Simulation summary

1. RbPbBr3 (Cmcm): G0W0 with spin-orbit coupling calculated bandgap 3.81 eV
2. Cs₂TlF₅ (Cmcm): HSE06 calculated bandgap 5.09 eV